r²SCAN+SOC run on Ca4 Nb1 S8 Sb1 in C2/m finished: density of states within about 0.4 eV of the Fermi level = 0.183 states/eV per atom
DFT (PBEsol) run on La2 O7 V2 in Fd-3m (remark: doubtful) finished: density of states within about 0.4 eV of the Fermi level = 0.458 states/eV per atom, spin polarisation near the Fermi level = 97.88 %
DFT (PBE) run on VNbO4 in Pmma finished: density of states within about 0.4 eV of the Fermi level = 0.412 states/eV per atom, spin polarisation near the Fermi level = 51.19 %, largest spin moment on one atom = 1.079 μB
DFT-LDA run on Cd1 Mn5 Te1 in P4/mmm finished: density of states within about 0.4 eV of the Fermi level = 0.975 states/eV per atom, largest spin moment on one atom = 2.910 μB
DFT-LDA run on Cr2 O1 Se1 in P-4m2, spins alternating (100) planes (remark: doubtful) finished: density of states within about 0.4 eV of the Fermi level = 0.623 states/eV per atom
DFT-LDA run on Pd2 S1 Se3 in P2_1, -1% uniaxial strain along [010] (remark: doubtful) finished: density of states within about 0.4 eV of the Fermi level = 0.209 states/eV per atom
DFT-LDA run on Co1 Ni2 Ru1 Si8 in P2/m, -3% biaxial strain in the (001) plane finished: density of states within about 0.4 eV of the Fermi level = 0.262 states/eV per atom, mean in-plane stress, positive in tension = -9.496 GPa
DFT-LDA run on Nb1 O8 Si2 Zr1 in I-4m2 finished: density of states within about 0.4 eV of the Fermi level = 0.248 states/eV per atom
DFT (PBE) run on Ti5Si3 in P63/mcm finished: density of states within about 0.4 eV of the Fermi level = 0.661 states/eV per atom
DFT (PBE) run on cubic PdS2 finished: density of states within about 0.4 eV of the Fermi level = 0.568 states/eV per atom
PBE+D3(BJ) run on Al2B4N3P3 in Cm, -3% biaxial strain in the (001) plane finished: density of states within about 0.4 eV of the Fermi level = 0.091 states/eV per atom, energy relative to the unstrained cell = 18.25 meV/atom, mean in-plane stress, positive in tension = -7.689 GPa
DFT-LDA run on O8 Ti1 V1 W2 in Cm finished: density of states within about 0.4 eV of the Fermi level = 0.318 states/eV per atom
DFT (PBE) run on Co1 Pt1 Ru1 Si6 in Cmmm finished: density of states within about 0.4 eV of the Fermi level = 0.373 states/eV per atom, energy relative to the I4mm order = -1.931 meV/atom
DFT (PBE) run on B3 Fe2 Ni1 in Cmcm, -4.5% biaxial strain in the (001) plane, other dimensions held finished: density of states within about 0.4 eV of the Fermi level = 0.478 states/eV per atom, spin polarisation near the Fermi level = -9.87 %, largest spin moment on one atom = 0.435 μB, energy relative to the unstrained cell = 69.92 meV/atom, mean in-plane stress, positive in tension = -35.12 GPa
DFT-LDA run on Nb2 Se5 in Pmmn finished: density of states within about 0.4 eV of the Fermi level = 0.429 states/eV per atom
DFT (PBEsol) run on Fe7 Ni3 Rh4 in Pm, on the lattice of Fe7Co4Ni3 finished: density of states within about 0.4 eV of the Fermi level = 1.191 states/eV per atom, spin polarisation near the Fermi level = 13.89 %, largest spin moment on one atom = 2.223 μB
DFT (PBEsol) run on Mo1 Si8 W3 in P2/m finished: density of states within about 0.4 eV of the Fermi level = 0.126 states/eV per atom
PBE+rVV10L run on RuMo3Si8 in Cmmm finished: density of states within about 0.4 eV of the Fermi level = 0.338 states/eV per atom
rSCAN run on Pt3Au2CuSn6 in P-3m1 finished: density of states within about 0.4 eV of the Fermi level = 0.384 states/eV per atom
PBE+SOC run on WNb3Se7Te in P3m1 (remark: doubtful) finished: density of states within about 0.4 eV of the Fermi level = 0.588 states/eV per atom
r2SCAN meta-GGA run on FeCo2Pt in Cm, +1.5% uniaxial strain along [001] finished: density of states within about 0.4 eV of the Fermi level = 0.820 states/eV per atom, spin polarisation near the Fermi level = -67.73 %, largest spin moment on one atom = 3.100 μB
DFT (PBEsol) run on Al2 Cl1 Ga2 La3 in Cm, -0.8% uniaxial strain along [010] finished: density of states within about 0.4 eV of the Fermi level = 0.437 states/eV per atom, energy relative to the unstrained cell = 0.579 meV/atom, uniaxial stress, positive in tension = -0.899 GPa
DFT (PBE) run on Al1 C2 Ta3 in P6_3/mmc, +2% uniaxial strain along [1-100] finished: density of states within about 0.4 eV of the Fermi level = 0.231 states/eV per atom, energy relative to the unstrained cell = 6.342 meV/atom, uniaxial stress, positive in tension = 7.194 GPa
r2SCAN meta-GGA run on Nb1 O8 V2 W1 in Imm2 finished: density of states within about 0.4 eV of the Fermi level = 0.275 states/eV per atom, spin polarisation near the Fermi level = 70.98 %, largest spin moment on one atom = 1.886 μB